Simulation summary

* polar orthorhombic (Pca21) ZrO2 with Y on 12.5% of the cation sites and compensating vacancies on 3.12% of the O sites, clamped to the polar phase's (001) plane at +2% biaxial strain, in its own lowest orientation, one quasi-random Zr28Y4O62 cell: PBEsol (remark: not checked against measurements) shortest pseudocubic lattice parameter 5.031 Å, second-longest pseudocubic lattice parameter 5.191 Å, longest pseudocubic lattice constant 5.374 Å